First-principles data

| Formula | Space group | Method | Volume [Å3/atom] |
|---|---|---|---|
| NaCaI3 | P-6c2 | r²SCAN+rVV10 | 37.9 |
| Sc2Ag2Ga3 | Cmcm | r2SCAN | 18.6 |
| TlCrGeTe3 | P21/m | r²SCAN+rVV10 | 29.4 |
| CaPd3Rh4O12 | Im-3 | r2SCAN | 10.6 |